Computed values

When the reaction O-H* + Hf(NMe2)4 → O-Hf(NMe2)3* + HNMe2 (Hf(NMe2)4 = tetrakis(dimethylamido)hafnium) at a full inhibitor layer of bis(dimethylamino)dimethylsilane (bound by SiMe2(NMe2)2 + H* → SiC4H12N* + C2H7N; 2.1 per nm²) on amorphous SiO2 film surface with an areal OH density of 4.1/nm² (1.45 nm² cell, gas at 10 Pa) is calculated with transition-state theory on rev-vdW-DF2//r²SCAN+rVV10 (remark: not checked against measurements; one patch of a glass that a learned potential made; the slab has a lower form; with estimated vibrations), the log10 of the net rate per site in s⁻¹, ignoring competing reactions (150 °C) is -4.7, the log10 of the net rate per site in s⁻¹, ignoring competing reactions (250 °C) is -4.6 and the log10 of the net rate per site in s⁻¹, ignoring competing reactions (350 °C) is -4.5.
When an O atom (bonded to 2 Ga and 1 Zn; 2.91 Å from the defect) at an O vacancy (charge +2; the missing O was bonded to 1 In, 1 Ga and 2 Zn; nearest metals Zn at 1.9 Å, Ga at 2.4 Å, Zn at 2.5 Å, In at 2.6 Å and Ga at 3.4 Å) in amorphous InGaZnO4 is calculated with HSE06 on r²SCAN geometries (remark: such values missed their lab check; a learned potential made the glass; includes a lasting rearrangement of the glass), the quadrupole coupling C_Q of ¹⁷O is 5.93 MHz.
When the band of the Si-C stretch of CH3 bonded to Si (mixed with the rock of CH3 bonded to Ru and Si; one mode per cell) at the reacting site before the step Cl* + SiMe3* → SiMe3Cl (earlier: SiMe3Cl dissociates at its bond to Cl) on bare Ru(0001) (1.0 nm² cell) is calculated with DFT (PBEsol) (remark: such values missed their lab check in r2SCAN+rVV10), the harmonic wavenumber is 656 cm-1.
When the etch step CF4(g) → CF3 (on 1 Hf and 1 O) + F (on 2 Hf) (CF4 breaking its C-F bond) on bare (001) surface of monoclinic HfO2 (1.06 nm² cell) is calculated with rev-vdW-DF2//r²SCAN+rVV10 (remark: not checked against measurements; the surface is metastable, as it has a lower form), the activation barrier (from the adsorbed state) is 1.42 eV, the transition-state energy (relative to the separated reactants) is 1.22 eV, the reverse barrier is 3.81 eV and the overall barrier (largest rise from any state to a later one) is 1.42 eV.
When N2H4* → NH2NH* + H* on Mo(110) already carrying 2.7 × 10¹⁴ CH2CHCH2/cm² (lateral cell area: 1.12 nm²) is calculated with RPBE//rev-vdW-DF2 (remark: any barrier to entering the layer is left out), the energy of the transition state relative to the gas-phase reactant is 0.40 eV.
When H3O⁺-mediated Al–Sb bond hydrolysis in Al(OH)2(H2O)–SbH2 (AlSb cluster model) in aqueous solution (3 further explicit waters, etchant at 1 mol/L, hydrolysis) is calculated with ωB97M-V/SMD//B3LYP-D4 (remark: this method missed its lab check; includes the metal's uptake of water; the metal may hold too few waters), the electronic energy of the reactant complex relative to the separated reactants is -81.6 kJ/mol, the electronic energy of the first transition state relative to the separated reactants (Al-Sb breaks) is -50.2 kJ/mol, the electronic energy of the intermediate relative to the separated reactants (with the bond broken and no new group other than water on the metal) is -48.1 kJ/mol, the electronic energy of the second transition state relative to the separated reactants (H transfer) is -44.0 kJ/mol and the electronic energy of the product complex relative to the separated reactants is -136.9 kJ/mol.
We ran HSE06 + transition-state theory with a kT/h prefactor on a Ge dangling bond (backed by three Ge) near the interface of SiO2 on Ge(001) (0.7 Å into the Ge from interface 1, total charge +1, reaction: Ge-H + H on an anion → bare Ge + H2) (remark: one path at one site in one model; the reactants have a lower arrangement; not checked against measurements) and found that its log10 of the zero-point-corrected forward rate per second (at 125 °C) is 6.6 and its log10 of the zero-point-corrected forward rate per second (at 400 °C) is 9.4.
When Co at the coincidence interface of Rh(111) with β-Si3N4(0001) (substituting for Rh 3.3 Å from the interface plane, one solute atom per 1.56 nm², matched at 25:3 surface cells, rotated by 30°, Si3N4 strained by 2% and 2%) is calculated with DFT (r2SCAN) (remark: not checked against measurements; an idealized interface, with no sites tried inside the Si3N4), the segregation energy from a substitutional site in bulk Rh (negative if bound) is -0.19 eV.
When a N_{i}-Te_{Si} pair in c-elemental silicon (charge +1, Cs symmetry, local vibrational mode: the 2nd highest of 3) is calculated with PBEsol at r²SCAN's lattice, the harmonic wavenumber (64-site cell, one k-point) is 681 cm-1.
We ran DFT (r2SCAN) on nickel monoaluminide (NiAl) [Pm-3m] (in compression along [110], other stresses relaxed) and found that its shortest Ni-Ni distance (among the unstrained crystal's neighbours, at the highest stress) is 2.65 Å, its longest Ni-Ni distance (among the unstrained crystal's neighbours, at the highest stress) is 3.28 Å, its shortest Al-Al distance (among the unstrained crystal's neighbours, at the highest stress) is 2.65 Å, its longest Al-Al distance (among the unstrained crystal's neighbours, at the highest stress) is 3.28 Å, its shortest Ni-Al distance (among the unstrained crystal's neighbours, at the highest stress) is 2.42 Å and its longest Ni-Al distance (among the unstrained crystal's neighbours, at the highest stress) is 2.56 Å.
We ran r²SCAN+rVV10 on the etch step *CuBr + *Br → CuBr2(g) (the Cu is an adatom, and takes Br from the terrace) on Br-covered Cu(111) (4.6 Br atoms per nm² on the terrace) (0.88 nm² cell) (remark: not checked against measurements; the open-shell product is less sure) and found that its reaction energy (to the separated products) is 3.05 eV, its desorption energy of the gaseous product is 3.41 eV and its desorption energy of the gaseous product (from its lowest adsorbed form found) is 3.58 eV.
We ran r²SCAN ΔSCF on the nearest metal to an H on metal at interstitial H (charge -1) in amorphous multicomponent oxide with In, Ga and Zn cations in a mole ratio of 2:2:1 (remark: not checked against measurements; a learned potential made the glass; without the cell's charged background, about 0.2 eV higher per unit of positive charge; some sites include a lasting rearrangement of the glass; most sites probably have a lower form) and found that its core-level Zn 2p binding-energy shift (relative to its element's mean in the defect-free film, lowest of 7 sites where that is Zn) is -0.35 eV and its core-level Zn 2p binding-energy shift (relative to its element's mean in the defect-free film, highest of 7 sites where that is Zn) is 0.72 eV.